{"formula": "LaFClI", "sg": "R3m", "case": "+1.5% biaxial strain in the (0001) plane", "xc": "rVV10", "computed band-gap energy [eV]": 2.73}